Simulation summary

polar Pca2_1 Hf0.5Zr0.5O2(001) slab between the Zr faces of two ZrN(111) electrodes shorted together, 8 cation planes thick, ordered alloy, rock-salt ZrN strained to fit the film, abrupt single-domain model, polarization counted from cubic fluorite; r2SCAN+rVV10 (remark: this method missed its lab check; the electrode is strained by up to 6.7%; a band edge is near the Fermi level in r2SCAN+rVV10, so carriers may spill into the film; includes any change in the interface's bonding); change in electron barrier height on polarisation reversal (pointing away from the electrode minus towards it) 0.69 eV; change in electron Schottky barrier height on polarization reversal, scaled to a thick film (P away from minus toward the electrode) 0.84 eV; effective screening length 0.068 Å
CuAl2 in I4/mcm, free-standing 0.8 nm thick (100) film, 8 atomic layers, both faces Al-terminated and cut 1.09 Å above the next Al layer; PBEsol on rescaled r2SCAN geometries; Fermi-level DOS per atom 0.241 states/(eV atom)